Computed values

crystal, symmetry, case, functional, bulk modulus [GPa], experiment
Pt5AlP, P4/mmm, -, r2SCAN, 241, -
cubic VCrPtGa, "F-43m, No. 216", -, r2SCAN, 128, -
ThOs2, Fd-3m, -, r2SCAN, 223, -
NdNbB2S, P3m1, -, PBE, 155, -
tetragonal CsAgWO4, "I-4, No. 82", -, r2SCAN+rVV10, 21, -
Cu2MgTiO4, Pnnm, no spin, r2SCAN, 151, -
cubic Lu3InB, "Pm-3m, No. 221", -, r2SCAN, 70, -
hexagonal EuCuSn, "P6_3/mmc, No. 194", -, r2SCAN+rVV10, 50, -
hexagonal LiIn, "P6_3/mmc, No. 194", -, r2SCAN, 35, "LiIn (NaTl type, Fd-3m): bulk modulus 39 GPa"
tetragonal HgThTe, "P4/nmm, No. 129", -, r2SCAN+rVV10, 79, -
Cs2InIO6, R-3m, -, r2SCAN+rVV10, 90, -
tetragonal NiAlCrO4, "P4_122, No. 91", -, r2SCAN+U, 221, -